Computed values

6-cation-layer unsupported (101) slab of anatase TiO2 (space group I41/amd), 2×1 cell, bare, 1 Al on Ti sites and 1 F on O sites per 39 Å² cell, dopants in the second cation layer / LDA on r2SCAN+rVV10 geometries (remark: not checked against measurements) / solution energy (taking up corundum and HF and giving off rutile TiO2 and H2O): -0.351 eV per Al / Δ(E_vac,near − E_vac,far) on doping (faces near to and far from the dopants): 0.06 eV
a free-standing (111) film of 6 cation layers cut from monoclinic (P21/c) ZrO2, bare, doped with 1 Al for Zr and 1 interstitial H per 49 Å² cell, dopants in the second cation layer / one-shot HSE06 on r2SCAN+rVV10 orbitals and geometries (remark: not checked against measurements) / ΔE_sol(Al) (corundum + H2O in, monoclinic ZrO2 out): 0.866 eV per Al
freestanding rutile-type GeO2 (P42/mnm) nanosheet with (110) faces and a thickness of 6 cation layers, (2×1) slab cell, clean, 2 Al-for-Ge substitution and 1 V_O per 36 Å² surface unit cell, dopants at the slab centre / PBEsol on r2SCAN+rVV10 geometries (remark: not checked against measurements) / solution energy (taking up corundum and giving off rutile GeO2): 0.703 eV per Al / absolute value of the change in the vacuum potential jump on dopant incorporation: 0.05 eV